Simulation summary

* Zr2AlN (space group R-3m): MS-B86bl theoretical band gap 0.0 eV